## free-standing 2H-MoSe2 monolayer with Rh at the Mo site
r2SCAN+rVV10 results
remark: a lower bound, as the guest's own compounds aren't counted; not checked against measurements
formation energy when neutral (Mo-rich, with Rh from fcc Rh): 3.03 eV
formation energy when neutral (Se-rich, with Rh from fcc Rh): 0.98 eV

## reaction Rh(acac)3* → Rh(CH3C(O)CHC(CH2)O)(acac)2* + H* on Rh(111) precovered with 0.6 acac per nm², 1.57 nm² cell, acac: acetylacetonate
rev-vdW-DF2 results
remark: this method missed its lab check on clean surfaces' barriers
activation barrier from the adsorbed reactant: 0.37 eV
energy of the transition state less that on the clean surface, both relative to the gas: -0.07 eV

## a-In–Ga–Zn–O with cation ratio In:Ga:Zn = 3:2:1, In atom (neighbours O at 2.01, 2.06, 2.11 and 2.15 Å; nearest metal Ga at 3.27 Å; 3.5 Å from the defect) at interstitial H (charge +1; as a hydroxyl; nearest metals Ga at 2.4 Å, Ga at 2.7 Å, In at 2.8 Å, Ga at 3.1 Å and Ga at 3.4 Å)
LAK on r2SCAN geometries results
remark: such values missed their lab check, which had only other elements; a learned potential made the glass
quadrupole coupling C_Q of ¹¹⁵In: -343 MHz
field-gradient asymmetry η: 0.47

## tetragonal (P42/nmc) HfO2 with Y on 6.25% of the cation sites and Ta on 6.25% of the cation sites, clamped to the polar phase's (001) plane at 0% biaxial strain, in its own lowest orientation, one quasi-random Hf28Y2Ta2O64 cell
r²SCAN results
remark: not checked against measurements; the tetragonal cell is distorted, and is tetragonal only on average
calculated band gap (counting any defect levels): 4.4 eV

## cubic boron monoarsenide (space group F-43m), interstitial Cr atom (Cr_i), Δμ_i = 0 for all elements, relative to the elemental phases
r2SCAN with HSE06 band edges results
remark: a lower state may be missing; not checked against measurements
formation energy with Fermi level in mid gap: 4.11 eV
most stable charge with Fermi level in mid gap: 0.00 e

## Si(001)-(2×1):H surface, apart from the reacting sites, reaction SiH3CH3(g) → SiH3* + CH3* (dissociative adsorption) at neighbouring atoms of two dimers in one row (bare Si and bare Si), 2.36 nm² supercell
RPBE//r2SCAN+rVV10 results
remark: r2SCAN+rVV10 missed its lab check on barriers
activation barrier (from the adsorbed state): 1.05 eV
transition-state energy (relative to the separated reactants): 1.13 eV
reverse barrier: 3.10 eV
overall barrier (largest rise from any state to a later one): 1.13 eV

## regular silicon-silicon bond with extra sulfur close to the interface between SiO2 and Si(001) (model 2), at a depth of 1.9 Å in the Si from interface 1
HISS results
remark: one site in one model; the passivant doesn't stay bonded at the defect; the defect moves or rebonds away from this site; not checked against measurements
passivation reaction energy (negative if exothermic) exchanging atoms with orthorhombic S8 (Fermi level at mid-gap of Si): -0.57 eV
passivation reaction energy (negative if exothermic) from H2S, releasing H2 (Fermi level at mid-gap of Si): -0.07 eV

## the gas-phase oxidative addition Ru(dmbd)(CO)2 + NH3 → RuH(dmbd)(NH2)(CO)2, dmbd: 2,3-dimethylbutadiene
transition-state theory with Eckart tunneling on ωB97M-V//ωB97X-D3(BJ) results
remark: this method missed its lab check on rates; may be far slower at low pressure
log10 of the rate constant in cm³ molecule⁻¹ s⁻¹ (100 °C, high-pressure limit): -25.4
log10 of the rate constant in cm³ molecule⁻¹ s⁻¹ (200 °C, high-pressure limit): -23.0
log10 of the rate constant in cm³ molecule⁻¹ s⁻¹ (300 °C, high-pressure limit): -21.4
log10 of the rate constant in cm³ molecule⁻¹ s⁻¹ (400 °C, high-pressure limit): -20.2

## atomic C adsorbed on Si-terminated CoSi2(111) precovered with 16.1 Si per nm², supercell area of 1.12 nm²
RPBE//rev-vdW-DF2 results
remark: the same calculation in rev-vdW-DF2 missed its lab check on clean surfaces; the surface itself rearranges
formation energy (against CH4(g) and H2(g)): 3.22 eV
change in adsorption energy from the clean surface (positive if weaker): 0.02 eV

## Si(001) 2×1 surface without co-adsorbates, reaction GeH3* → GeH2* + H* (decomposition of an adsorbed fragment; the group's H moves to a surface Si atom that is three or more bonds from its site, and its Ge atom bonds to a surface Si atom that is two bonds from its site) at the two atoms of one dimer (Ge-GeH3 and Ge-H), 2.36 nm² supercell
rev-vdW-DF2//r2SCAN+rVV10 results
remark: r2SCAN+rVV10 missed its lab check on barriers; a bare dimer is flat rather than buckled in some state; a lower path may exist; a spin crossing wasn't calculated; a structure isn't fully relaxed
activation barrier: 0.65 eV
reverse barrier: 1.22 eV

## α-quartz silicon(IV) oxide (space group P3221), P-Zr pair (PSi–ZrSi), defect charge of +1
r²SCAN results
remark: such values missed their lab check
initial-state Si 2p binding-energy shift from the perfect crystal (one atom 4.3 Å from the defect's centre): 0.43 eV
initial-state Si 2p binding-energy shift from the perfect crystal (one atom 4.5 Å from the defect's centre): 1.17 eV
initial-state O 1s binding-energy shift from the perfect crystal (one atom 5.0 Å from the defect's centre): 0.75 eV

## Ru(C2H5)Cp adsorbed on Ru(0001)
r2SCAN+rVV10//rev-vdW-DF2 results
remark: the same calculation in rev-vdW-DF2 missed its lab check
formation energy (against Ru(s), CH4(g) and H2(g)): 6.75 eV

## fluorine substituting for oxygen in amorphous InGaZnO4 with a low density of 4.75 g/cm³, at E_F = E_CBM, against ½F2 and ½O2
HISS results
remark: a learned potential made the glass; not checked against measurements
standard deviation over sites of the formation energy (charge +1): 0.31 eV

## gas-phase dissociative electron attachment e⁻ + 4-MeOC6H4NH2 → C6H6N (SMILES Nc1cc[c]cc1) + OCH3⁻, parent molecule: 4-methoxyaniline
PBE0-D3(BJ)//ωB97X-D3(BJ) results
remark: not checked against measurements
thermochemical threshold energy at 0 K: 2.77 eV

## self-trapped hole center in the peroxide configuration (q = +2) in amorphous In-Ga-Zn oxide (2:3:1 cation ratio), averaged over sites at the VBM, E_F = E_C, relative to the pristine film
DD-PBE0 results
remark: a learned potential made the glass; not checked against measurements, and a related check on crystals missed
formation energy (charge +2): 4.58 eV

## clean molybdenum (110) versus OH-terminated amorphous SiO2 (4.1 OH/nm²), initial uptake of Mo(C6H6)2 after the inhibitor aniline (100 Pa; a layer with a one-molecule gap in each cell wherever it stays), p_precursor = 10 Pa
transition-state theory on r2SCAN+rVV10 (no better than guessing on published processes) results
remark: this method missed its lab check on sticking probabilities; first steps on ideal surfaces, not a film's selectivity; one patch of a glass that a learned potential made; the limits are for a further step that takes 1 s or no time; the slab has a lower form; this approach missed its lab check on selectivity; uptake on SiO2 may be too low
lower limit of log10 of the uptake rate on Mo(110) over that on SiO2 (150 °C): 4.4
lower limit of log10 of the uptake rate on Mo(110) over that on SiO2 (250 °C): 4.4
lower limit of log10 of the uptake rate on Mo(110) over that on SiO2 (350 °C): 4.4
upper limit of log10 of the uptake rate on Mo(110) over that on SiO2 (150 °C): 7.3
upper limit of log10 of the uptake rate on Mo(110) over that on SiO2 (250 °C): 9.4
upper limit of log10 of the uptake rate on Mo(110) over that on SiO2 (350 °C): 10.7

## a-In–Ga–Zn–O with cation ratio In:Ga:Zn = 3:1:2, O atom (neighbours Zn at 2.08 Å (which has 4 O), In at 2.17 Å (5 O), In at 2.25 Å (6 O), In at 2.27 Å (6 O); 2.4 Å from the defect) at interstitial H (charge 0; as H on metal; nearest metals In at 2.4 Å, Zn at 2.7 Å, Zn at 2.8 Å, Zn at 3.0 Å and In at 3.1 Å)
HSE06 on r2SCAN geometries results
remark: a learned potential made the glass; the structure isn't a minimum in HSE06; this form is never the stable one in HSE06
isotropic ¹⁷O hyperfine coupling: -24.6 MHz
principal ¹⁷O hyperfine value (smallest in size): -13.2 MHz
principal ¹⁷O hyperfine value (middle in size): -13.4 MHz
principal ¹⁷O hyperfine value (largest in size): -47.2 MHz

## wurtzite gallium mononitride (space group P63mc), Cu at the Ga position (CuGa), N↑ − N↓ equivalent to 1 μB at q = -1 and 0 μB at q = -2
HISS + one-dimensional multiphonon theory with HSE06 coupling results
remark: other routes probably dominate; such values missed their lab check badly, and real capture can be far faster
direct multiphonon capture cross-section at 300 K (electron capture at charge -1): 2.7e-19 cm²

## reaction Zn(Me-amd)(C2H5)* → Zn(C2H5)* + Me-amd* on Cu(111), Me-amd: N,N'-dimethylacetamidinate
harmonic transition-state theory on r2SCAN+rVV10//rev-vdW-DF2 results
remark: the same calculation in rev-vdW-DF2 missed its lab check on barriers; no saddle, as the path falls straight to the products; a reactant or product has no intact minimum
log10 of the backward rate constant in s⁻¹ (300 °C, per site at unit coverages): 11.7

## Pca2_1 HfO2 (001) slab in vacuum (6 cation layers), polar direction c, strained -1.5% along both in-plane directions, compensating ions added per 25 Å² cell: 1 OH⁻ on the positive side, 1 H⁺ on the negative side
r2SCAN+rVV10 results
remark: the same calculation in HSE06 missed its lab check; sensitive to the arrangement of H; the k-mesh can miss a band edge
ionisation energy (from the bulk band edge, polarization's positive face): 6.88 eV
ionisation energy (from the bulk band edge, polarization's negative face): 7.22 eV

## third transition state in the aqueous cleavage of the Si-O bond of Si(NH2)(OH)2-OSiH3 (a cluster model of silicon oxynitride) by H3PO4, 3 further explicit waters, etchant at 1 mol/L, associative path; at this point: Si-O breaks
B3LYP-D4/C-PCM results
Si-O distance (bond to the leaving group): 2.366 Å
magnitude of the imaginary frequency: 97 cm-1

## the aqueous cleavage of the Zn-O bond of Zn(OH)(H2O)2-OZn(OH)(H2O)2 (a cluster model of an oxide of In, Ga, Zn or Sn, such as IGZO or ITO) by NH2OH (by its O), 3 further explicit waters, etchant at 1 mol/L, a path on which the metal first binds the new group
r2SCAN-D4/SMD//B3LYP-D4 results
remark: this method missed its lab check; the change with temperature is unreliable; the metal has fewer neighbors than in many solids, so may react far more easily than its film; the metal may hold too few waters; ωB97M-V's barriers on metals are below measured ones; forms with a further bridge, which can be much lower, were left out
log10 of the Eyring rate per bond in s⁻¹ (80 °C, 1 mol/L of etchant): 7.3

## clean tungsten (110) surface, reaction SiH(NMe2)3 → Si(NMe2)3* + H* (SiH(NMe2)3 = tris(dimethylamino)silane) at a full inhibitor layer of aniline (bound by aniline → C6H6N* + ½ H2; 2.0 per nm²), less one molecule per cell,, surface cell area 1.48 nm²
r2SCAN+rVV10 results
remark: not checked against measurements
reaction energy (from the separated reactants to the adsorbed products): -2.90 eV

## α-Al2O3 (space group R-3c), Cl on O's site next to a vacancy of Al, charge +1, spin 1/2, about C1 symmetry, nucleus: Cl with 1 O at 1.67 Å and 2 Al at 2.55 to 2.57 Å, part of the defect, 2.26 Å from the atom with the most spin
HSE results
remark: the ground state is unsure; the isotropic part lacks core polarization; in a test radical the isotropic part was over 25% off the all-electron value
isotropic ³⁵Cl hyperfine coupling a: 88.3 MHz
axial ³⁵Cl hyperfine coupling b (A∥ = a + 2b): 38.9 MHz